| Compound | Space group | System | Method | Result |
|---|---|---|---|---|
| Co2TiSi | Fm-3m, no. 225 | - | DFT (r2SCAN) | shear modulus 117 GPa; Young's modulus of elasticity 299 GPa |
| AuRhO2 | R-3m, no. 166 | - | r2SCANh | theoretical bandgap 1.46 eV |
| Co3Ni2PdCu4 | P4/mmm, no. 123 | - | DFT (r2SCAN) | crystal density 9.53 g/cc; E_compound − E_competing phases 34 meV atom⁻¹; cohesive energy per atom 4.33 eV/atom; electronic density of states at the Fermi level N(E_F) 0.58 per eV per atom |
| Re2OsC | P63mc | - | DFT (r2SCAN) | enthalpy of formation -0.03 eV/atom |
| ZrSi2N4 | I-4, no. 82 | - | DFT (r2SCAN) | crystal density 4.09 g/cc; E_compound − E_competing phases 190 meV atom⁻¹; cohesive energy per atom 6.15 eV/atom |
| BaZnPtTe3 | P2/m, no. 10 | - | DFT (r2SCAN) | crystal density 7.15 g/cc; E_compound − E_competing phases 91 meV atom⁻¹; cohesive energy per atom 3.62 eV/atom |
| NiHf2GeTe5 | Cmcm, no. 63 | - | r2SCAN+rVV10 | theoretical bandgap 0.15 eV |
| ZrI2Br | C2/m | - | hybrid DFT (HSE06) | theoretical E_g (direct) 1.27 eV; bandgap calculated with spin–orbit coupling (SOC) 1.05 eV |
| Cs5Au6 | P4/mmm, no. 123 | - | DFT (r2SCAN) | occupied Au d-band center -3.90 eV |
| Al4SbAs3 | P-43m, no. 215 | - | hybrid DFT (HSE06) | theoretical E_g (direct) 1.36 eV |
| LiSr6Ca4Cr6O26 | P-3 | - | DFT (r2SCAN) | enthalpy of formation -2.67 eV/atom |
| BaMg2P2 | I4/mmm, no. 139 | compare: structure | DFT-PBEsol | V_0 (PBEsol) 23.28 Å3/atom; E_f (PBEsol) -0.928 eV/atom |